{"compound": "InGaN2", "space_group": "Cm", "system": "(010) slab, 8.4 Å slab", "method": "r2SCAN+D3(BJ)-ATM", "E_vac − E_CBM [eV]": 4.56}
{"compound": "ZnSnSb2", "space_group": "I-42d", "system": "(110) surface, 4.5 Å film", "method": "r2SCAN", "E_vac − E_CBM [eV]": 4.31}
{"compound": "corundum-type In2O3", "system": "(0001) slab, 9.7 Å slab", "observed": "In2O3 (Ia-3): electron affinity 4.45 eV", "method": "PBE", "E_vac − E_CBM [eV]": 5.05}
{"compound": "ZrO2", "system": "thin (010)-oriented layer, roughly 8 Å in thickness, outermost Zr sites occupied by Hf", "method": "PBE", "E_vac − E_CBM [eV]": 1.89}
{"compound": "MoSTe", "space_group": "R3m", "system": "sheet, 1 layer", "method": "RPBE", "remark": "doubtful", "E_vac − E_CBM [eV]": 3.15}
{"compound": "Zn3S2Se", "space_group": "P3m1", "system": "(11-20) slab, 5.8 Å slab", "method": "PBEsol", "E_vac − E_CBM [eV]": 3.72}
{"compound": "Ti2N2ClBr", "system": "sheet", "method": "r2SCAN", "remark": "doubtful", "E_vac − E_CBM [eV]": 5.63}
{"compound": "BP", "space_group": "P63/mmc", "system": "sheet, 2 layers", "method": "LDA", "E_vac − E_CBM [eV]": 4.94}
{"compound": "Sn2GeSi", "space_group": "R3m", "system": "(11-20) slab, hydrogen-terminated film, 6.5 Å thick", "method": "PBE", "E_vac − E_CBM [eV]": 3.63}
{"compound": "1T-HfSe2", "space_group": "P-3m1", "system": "atomically thin sheet, 5L", "method": "PBE+D3(BJ)", "E_vac − E_CBM [eV]": 5.09}
{"compound": "CdZnSeTe", "space_group": "R3m", "system": "(11-20) surface, 10.5 Å film", "method": "LDA", "E_vac − E_CBM [eV]": 4.25}
{"compound": "SnHfO3", "space_group": "R-3", "system": "atomically thin sheet, 1L", "method": "HSE06@PBE", "E_vac − E_CBM [eV]": 1.43}
{"compound": "Sb4Se3Te3", "space_group": "Pmn21", "system": "sheet, 2 layers", "method": "PBE+D3(BJ)", "E_vac − E_CBM [eV]": 4.13}
{"compound": "MgO", "system": "thin (001)-oriented layer, roughly 8 angstroms thick", "method": "WC", "E_vac − E_CBM [eV]": 1.43}
{"compound": "GaAl4As5", "space_group": "Imm2", "system": "(100) slab, 6.1 Å slab", "method": "HSE06@PBE", "E_vac − E_CBM [eV]": 4.77}
{"compound": "ScCdInO4", "space_group": "R3m", "system": "(11-20) slab, 8.5 Å slab", "method": "r2SCAN+D3(BJ)", "E_vac − E_CBM [eV]": 3.62}
{"compound": "Ge", "space_group": "Ia-3", "system": "(110) surface, 7.4 Å film, hydrogen-capped", "method": "LDA", "E_vac − E_CBM [eV]": 3.58}
{"compound": "Sn2CGe", "space_group": "R3m", "system": "(11-20) slab, 5.8 Å slab", "method": "PBEsol", "E_vac − E_CBM [eV]": 4.22}
{"compound": "wurtzite MgTe", "space_group": "P63mc", "system": "(11-20) surface, 11.4 Å film", "method": "HSE06@PBE", "E_vac − E_CBM [eV]": 2.89}
{"compound": "Pb4S3O", "system": "atomically thin sheet", "method": "PBE", "E_vac − E_CBM [eV]": 2.93}
{"compound": "GaSb", "system": "(110) slab, 13.0 Å slab", "observed": "electron affinity 4.06 eV (single crystal, (110) face, photoelectric threshold minus gap)", "method": "PBEsol", "E_vac − E_CBM [eV]": 4.11}
{"compound": "rutile TiO2", "space_group": "P42/mnm", "system": "(100) slab, 13.8 Å slab", "observed": "TiO2 (rutile, P42/mnm): electron affinity 3.9 eV (approximate)", "method": "PBEsol", "E_vac − E_CBM [eV]": 5.45}
{"compound": "PaSb2", "system": "(100) film, about 9 Å thick", "method": "HSEsol", "remark": "doubtful: this k-mesh is coarse for a metal", "E_vac − E_CBM [eV]": 4.19}
{"compound": "K3P", "space_group": "P63/mmc", "system": "(0001) slab, 19.4 Å slab", "method": "PBE0@PBE", "E_vac − E_CBM [eV]": 1.35}
{"compound": "Pb2SnSe3", "space_group": "Immm", "system": "(100) surface, 4.3 Å film", "method": "HSE06", "E_vac − E_CBM [eV]": 3.11}
{"compound": "Al2PAs", "space_group": "Cm", "system": "(010) surface, 6.0 Å film", "method": "PBE+D3", "E_vac − E_CBM [eV]": 4.95}
{"compound": "AlGaN2", "space_group": "P3m1", "system": "(11-20) surface, 7.9 Å film", "method": "PBEsol", "E_vac − E_CBM [eV]": 3.60}
{"compound": "WZ GaAs", "system": "(10-10) slab, 10.5 Å slab", "observed": "GaAs (F-43m): electron affinity 4.07 eV (p-type)", "method": "PBE", "E_vac − E_CBM [eV]": 4.02}
{"compound": "beta-MgCl2", "space_group": "P-3m1", "system": "sheet, 4 layers", "method": "rSCAN", "E_vac − E_CBM [eV]": 2.02}
{"compound": "NaGeN", "space_group": "P63mc", "system": "(11-20) slab, 4.7 Å slab", "method": "PBE", "E_vac − E_CBM [eV]": 2.09}
{"compound": "tetragonal CaWO4", "system": "(001) slab, 11.5 Å slab", "method": "PBEsol", "E_vac − E_CBM [eV]": 3.62}
{"compound": "diamond (C)", "system": "(111) slab, hydrogen-terminated film, 4.1 Å thick", "method": "PBE+D2", "E_vac − E_CBM [eV]": 1.06}